Tersoff (force field) predicts that GeSi11 (P-4m2, #115) (+3.6% biaxial strain in the (001) plane, other dimensions held) has an energy relative to the unstrained cell of 32.63 meV/atom and a mean in-plane stress, positive in tension of 6.655 GPa. EAM (force field) predicts that the Co-Ag compound CoAg3 (Pmm2, #25) (-3% uniaxial strain along [100]) has an energy relative to the unstrained cell of 6.611 meV/atom and a uniaxial stress, positive in tension of -4.715 GPa. PET-OMat-S (machine-learned potential) predicts that ordered CdS0.2Te0.8 (R3m, #160) (+1.6% uniaxial strain along [11-20], other dimensions held) has an energy relative to the unstrained cell of 1.559 meV/atom and a uniaxial stress, positive in tension of 0.897 GPa. PET-OMat-S (machine-learned potential) gives the Ag-Ni-Sn compound Ag2Ni3Sn2 (C2/m, #12) (+0.75% uniaxial strain along [010]) an energy relative to the unstrained cell of 0.175 meV/atom and a uniaxial stress, positive in tension of 0.445 GPa. PET-OMat-S (machine-learned potential) gives Zn2ZrTiO6 (zinc zirconium titanium oxide) (C2/m, #12) (+2% biaxial strain in the (001) plane) an energy relative to the unstrained cell of 6.638 meV/atom and a mean in-plane stress, positive in tension of 4.128 GPa. PBE predicts that V2CO (R-3m) (+2% biaxial strain in the (0001) plane) (remark: doubtful: it includes the strain energy of another functional's geometry) has an energy relative to the unstrained cell of 0.016 meV/atom. MACE-MPA-0 (machine-learned potential) gives the Ta-Nb-Co-Cu compound TaNbCo3Cu3 (P-6m2, #187) (+1.2% biaxial strain in the (11-20) plane) an energy relative to the unstrained cell of 3.632 meV/atom and a mean in-plane stress, positive in tension of 3.814 GPa. r²SCAN predicts that Li2GaAlO4 (lithium gallium aluminum oxide) (C2/m, #12) (+3% biaxial strain in the (001) plane) has an energy relative to the unstrained cell of 12.26 meV/atom and a mean in-plane stress, positive in tension of 7.311 GPa.